Calculated properties

CaAg2In in P6_3/mmc, (10-10)-oriented surface, 8.2 Å film by PBEsol => electronic density of states near the Fermi level (within about 0.2 eV) 0.587 states/eV per atom